Computed values

4H-SiC (#186), silver interstitial (Ag_{i}), 4H polytype, charge 0, spin 1/2, about Cs symmetry, nucleus: C with 4 Si at 1.88 to 1.90 Å, 2.88 Å from the atom with the most spin, mean of 2 alike by r2SCAN on HSE06 geometries (remark: this charge is never the stable one; in a test radical the isotropic part was over 25% off the all-electron value) => ¹³C isotropic hyperfine parameter a_iso 20.1 MHz, dipolar ¹³C hyperfine coupling constant T (A∥ = a_iso + 2T) 3.16 MHz